Calculated properties

Calculations on a (100)-oriented surface of Pt$_{2}$SnSi in Pmn2$_{1}$ (7.2 Å thick film) with DFT (r2SCAN) yield an electron work function of 4.69 eV.
With DFT (PBE), we obtain for a (001)-oriented surface of Cu (10.7 Å thick film) an electron work function of 4.66 eV. As measured, it has a work function of 4.6 eV (single crystal, (001) face).